According to r²SCAN, the (104) facet of Ni5 Rh1 Zr2 [Amm2] has a specific surface energy of 2.3 J/m^2.
At the r²SCAN level, the (110) facet of Nb8 O39 Sn4 W5 [P4] (remark: may be polar) shows a specific surface energy of 1.0 J/m^2.
According to r²SCAN+U+rVV10, the (001) facet of Cu11 O18 Sn3 Tl4 [C2/m] has a specific surface energy of 0.5 J/m^2.
At the r²SCAN level, the (111) facet of Cs4 F10 Zn3 [Cmce] shows a specific surface energy of 0.3 J/m^2.